Simulation summary

Compound  Method  Dopant supersaturation [eV]
GaSe grown at 600 °C (anion share 0) with Cd at a doping level of 10^17.5 cm⁻³  HSE06 defect and phase energies in mass action  0.228
CuScO₂ grown at 1100 °C (anion share 1, Cu share 1) with Mg at a doping level of 10^19.85 cm⁻³  HSE06 defect energies in mass-action equilibrium  -0.166
CuAlS2, doped with 10^18 cm⁻³ N, grown at 950 °C with anion share 1 and copper share 0.75  VASP (PBEsol)  0.633